According to GGA-PBEsol, a (110)-oriented slab of WIr2Ga intermetallic (ca. 10 Å thick, outermost gallium exchanged for indium) has a near-Fermi-level density of states (DOS, window half-width ≈ 0.2 eV) of 0.641 states/eV per atom.